Computed values

La₂Ni₂O₅ (space group No. 15) by r²SCAN+U => bulk modulus B 136 GPa
K2TaWO6 (space group Fm-3m) by r²SCAN, from the optical spectrum => ħω_p (Drude) 4.09 eV